Computed values

## InGaZnO4 (amorphous), O atom (bonded to 1 In, 1 Ga and 1 Zn; 2.54 Å from the defect) at an O vacancy holding one H (charge +1; as H on metal; the missing O was bonded to 1 In and 2 Zn; nearest metals Zn at 2.0 Å, In at 2.1 Å, Zn at 2.3 Å, Ga at 2.8 Å and Ga at 3.0 Å)
DFT (r2SCAN) results
remark: not checked against measurements; a learned potential made the glass; without the cell's charged background, about 0.2 eV higher per unit of positive charge; with the core hole its sign may differ
O 1s binding energy shift in the initial-state approximation, relative to the O mean in the pristine film: 0.34 eV
initial-state oxygen 1s core-electron binding energy minus that of the same atom without the defect: 0.37 eV

## amorphous mixed oxide of indium, gallium and zinc in the atomic proportions 4:2:3, O atom (bonded to 1 In, 1 Ga and 2 Zn; 2.94 Å from the defect) at an O vacancy holding two H (charge +2; as one H on metal and a hydroxyl; the missing O was bonded to 2 In and 2 Ga; nearest metals Ga at 1.8 Å, Ga at 2.2 Å, In at 2.4 Å, In at 2.5 Å and Zn at 3.5 Å)
DFT (r2SCAN) results
remark: not checked against measurements; a learned potential made the glass; without the cell's charged background, about 0.2 eV higher per unit of positive charge; with the core hole its sign may differ
O 1s binding energy shift in the initial-state approximation, relative to the O mean in the pristine film: 0.44 eV
initial-state oxygen 1s core-electron binding energy minus that of the same atom without the defect: -0.02 eV

## a-In-Ga-O (cation ratio In:Ga = 1:1), O atom (bonded to 2 In and 1 Ga; 3.91 Å from the defect) at interstitial H (charge +1; as a hydroxyl; nearest metals Ga at 2.4 Å, In at 2.7 Å, In at 2.8 Å, Ga at 3.1 Å and Ga at 3.3 Å)
DFT (r2SCAN) results
remark: not checked against measurements; a learned potential made the glass; without the cell's charged background, about 0.2 eV higher per unit of positive charge; with the core hole its sign may differ
O 1s binding energy shift in the initial-state approximation, relative to the O mean in the pristine film: 0.07 eV
initial-state oxygen 1s core-electron binding energy minus that of the same atom without the defect: 0.22 eV

## amorphous mixed oxide of indium, gallium and zinc in the atomic proportions 1:1:2, O atom (neighbours Ga at 1.83 Å (which has 4 O), Zn at 1.89 Å (4 O), Zn at 1.95 Å (4 O)), quenched sample no. 1, free of defects
DFT (r2SCAN) results
remark: not checked against measurements; a learned potential made the glass
O 1s binding energy shift in the initial-state approximation, relative to the O mean in the pristine film: -0.24 eV

## amorphous mixed oxide of indium, gallium and zinc in the atomic proportions 1:2:1, O atom (neighbours Ga at 1.81 Å (which has 4 O), Zn at 1.95 Å (4 O), In at 2.28 Å (4 O); 3.19 Å from the defect) at an O vacancy (charge 0; the missing O was bonded to 1 In and 2 Ga; nearest metals Ga at 1.4 Å, In at 1.7 Å, Ga at 2.9 Å, Zn at 3.3 Å and Ga at 3.4 Å)
DFT (r2SCAN) results
remark: not checked against measurements; a learned potential made the glass; with the core hole its sign may differ
O 1s binding energy shift in the initial-state approximation, relative to the O mean in the pristine film: -0.77 eV
initial-state oxygen 1s core-electron binding energy minus that of the same atom without the defect: -0.48 eV

## amorphous Ga2O3, O atom (bonded to 3 Ga; 2.75 Å from the defect) at an O vacancy holding two H (charge 0; as two H on metals; the missing O was bonded to 3 Ga; nearest metals Ga at 1.8 Å, Ga at 1.8 Å, Ga at 2.5 Å, Ga at 3.1 Å and Ga at 3.5 Å)
DFT (r2SCAN) results
remark: not checked against measurements; a learned potential made the glass; with the core hole its sign may differ
O 1s binding energy shift in the initial-state approximation, relative to the O mean in the pristine film: 0.49 eV
initial-state oxygen 1s core-electron binding energy minus that of the same atom without the defect: 0.29 eV

## amorphous mixed oxide of indium, gallium and zinc in the atomic proportions 1:3:6, O atom (bonded to 1 In, 1 Ga and 1 Zn; 2.32 Å from the defect) at an O vacancy (charge +2; the missing O was bonded to 2 Ga and 1 Zn; nearest metals Ga at 1.8 Å, Zn at 2.0 Å, Ga at 2.7 Å, Zn at 3.0 Å and Zn at 3.5 Å)
DFT (r2SCAN) results
remark: not checked against measurements; a learned potential made the glass; includes a lasting rearrangement of the glass; without the cell's charged background, about 0.2 eV higher per unit of positive charge; with the core hole its sign may differ
O 1s binding energy shift in the initial-state approximation, relative to the O mean in the pristine film: -0.02 eV
initial-state oxygen 1s core-electron binding energy minus that of the same atom without the defect: 0.17 eV

## amorphous In2O3, O atom (bonded to 4 In; 3.89 Å from the defect) at an O vacancy (charge +2; the missing O was bonded to 3 In; nearest metals In at 2.5 Å, In at 2.7 Å, In at 2.8 Å, In at 2.9 Å and In at 3.6 Å)
DFT (r2SCAN) results
remark: not checked against measurements; a learned potential made the glass; without the cell's charged background, about 0.2 eV higher per unit of positive charge; with the core hole its sign may differ
O 1s binding energy shift in the initial-state approximation, relative to the O mean in the pristine film: 0.69 eV
initial-state oxygen 1s core-electron binding energy minus that of the same atom without the defect: 0.15 eV